polar orthorhombic (Pca21) HfO₂ with Ce on 6.25% of the cation sites ((111) film at -1% biaxial strain, one quasi-random Hf30Ce2O64 cell) was studied in HSE06 on r²SCAN+rVV10 geometries (remark: not checked against measurements), where its calculated energy band gap (counting any defect levels) equals 4.06 eV.
Within harmonic transition-state theory on optB88-vdW//rev-vdW-DF2, the reaction Zn(C2H5)2* → Zn(C2H5)* + C2H5* on Mo(110) precovered with 10.7 F per nm² (1.12 nm² cell) (remark: the same calculation in rev-vdW-DF2 missed its lab check on clean surfaces' barriers; the layer rearranges into a higher form than its reference, and a lower one may exist; an adsorbed state may be short-lived; the layer has a lower arrangement that the search missed; no saddle, as the path falls straight to the products; may be too fast, as any rise to the separated fragments isn't counted) is found to have a log10 k_fwd (s⁻¹) at 200 °C of 11.2, a log10 k_fwd (s⁻¹) at 300 °C of 11.4 and a log10 k_fwd (s⁻¹) at 400 °C of 11.6.
Within ωB97M-V/SMD//B3LYP-D4, the aqueous cleavage of the Zn-O bond of Zn(OH)(H2O)2-OIn(OH)2(H2O) (a cluster model of an oxide of In, Ga, Zn or Sn, such as IGZO or ITO) by HF with H3O⁺ (3 further explicit waters, etchant at 1 mol/L, its parts already together, a path on which the metal first binds the new group) (remark: this method missed its lab check; the metal has fewer neighbors than in many solids, so may react far more easily than its film; the metal may hold too few waters; ωB97M-V's barriers on metals are below measured ones; forms with a further bridge, which can be much lower, were left out) is found to have a gas-phase ΔEel part of the activation Gibbs energy at 25 °C of 3.9 kJ mol⁻¹, a continuum solvation contribution to the Gibbs energy of activation at 25 °C of 41.2 kJ mol⁻¹, a zero-point component ΔE_ZPE of the Gibbs activation energy at 25 °C of -2.6 kJ mol⁻¹, a thermal enthalpy contribution to ΔG‡ at 25 °C of 1.3 kJ mol⁻¹ and a −TΔS‡ at 25 °C of -4.2 kJ mol⁻¹.
Within DFT (r2SCAN), an H atom (of a hydroxyl; nearest O at 0.988 and 1.82 Å; its O has Ga at 1.98 Å (which has 5 O), In at 2.14 Å (6 O)) at interstitial H (charge -1; as a hydroxyl; nearest metals Ga at 2.5 Å, In at 2.6 Å, Zn at 2.8 Å, Zn at 2.9 Å and In at 3.1 Å) in amorphous-phase InGaZnO₄ (remark: such values missed their lab check, which had only other elements; a learned potential made the glass; it may ionize in a larger cell; metals trap two of the electrons, and in HSE06 such forms are almost never as stable as charge +1) is found to have a ²H C_Q of 0.223 MHz and a quadrupole asymmetry parameter η of 0.08.
The reaction Si-H* + Mo(NMe2)4 → Si-NMe2* + MoH(NMe2)3 (Mo(NMe2)4 = tetrakis(dimethylamido)molybdenum) on 2×1-reconstructed Si(100) with both atoms of each dimer terminated by one H apiece (1.18 nm² cell) was studied in ωB97M-V//r²SCAN+rVV10 (remark: not checked against measurements), where its overall reaction energy, separated reactants to separated products equals 0.27 eV.
A missing Al atom in Al₃Y in #194 was studied in PBEsol + dilute-defect thermodynamics (remark: not checked against measurements), where its effective E_f of the defect in stoichiometric material at low T equals 1.56 eV.
The band of the rock of CH3 bonded to C (the higher in wavenumber of 2 such; 2 modes per cell) at the reacting site after the step N-H* + Hf(MeCp)2Me(OMe) → N-Hf(MeCp)2(OMe)* + CH4 on (0001) surface of β-Si₃N₄ bearing 6.0 NH₂ and 6.0 NH per square nanometer (1.5 nm² cell) was studied in DFT (PBEsol) (remark: such values missed their lab check in r2SCAN+rVV10; the product may have lower forms), where its intensity-weighted ⟨ν̃_harm⟩ equals 995 1/cm.
Within one-shot HSE06 on r²SCAN+rVV10 orbitals and geometries, a freestanding (201)-oriented antipolar Pbca ZrO₂ thin film with a thickness of 8 cation layers (indexed on a 10.1 × 5.3 × 5.1 Å cell, with 3 H2O taken up on each face per 75 Å² cell) (remark: not checked against measurements; sensitive to the arrangement of H; the k-mesh can miss a band edge) is found to have an ionization energy averaged over both surfaces of 7.47 eV, an electron affinity referenced to the mean vacuum level of the two surfaces of 1.95 eV and a calculated energy band gap (counting any surface states) of 5.52 eV.
Within hybrid DFT (HSE06), a Ru(0001)/a-HfO₂/Ru(0001) sandwich structure (remark: one small model of the interface; run without spin) is found to have an interfacial electron transfer into the electrode per unit area (Bader charge analysis) of -0.27 per nm².
Within detailed balance with unit sticking on optB88-vdW//rev-vdW-DF2, HF adsorbate on Al₃Ta(110), Al-terminated (remark: the same calculation in rev-vdW-DF2 missed its lab check on binding energies) is found to have a log₁₀ of the desorption rate coefficient in s⁻¹ at 200 °C of 10.7, a log₁₀ of the desorption rate coefficient in s⁻¹ at 300 °C of 11.2 and a log₁₀ of the desorption rate coefficient in s⁻¹ at 400 °C of 11.5.
the surface reaction SiH₄* → SiH₃* + H* over Rh(111) in the presence of 1.9 adsorbed acac groups per nm² (1.57 nm² cell, acac: acetylacetonate) was studied in optB88-vdW//rev-vdW-DF2 (remark: the same calculation in rev-vdW-DF2 missed its lab check on clean surfaces' barriers; an adsorbed state may be short-lived; the saddle is mainly another motion than the bond's breaking), where its reverse reaction barrier with respect to separately adsorbed products equals 1.62 eV.
AlN, layered hexagonal, buckling suppressed by constraint, Er dopant on 33.3% of cation sites (stress-free, one quasi-random Al32Er16N48 cell) was studied in HSE06 on r²SCAN+rVV10 geometries (remark: not checked against measurements; 4f levels left out), where its valence-band maximum relative to that of the wurtzite phase, aligned at the anions equals 1.07 eV and its conduction band minimum relative to that of the wurtzite phase, anion-aligned equals -0.42 eV.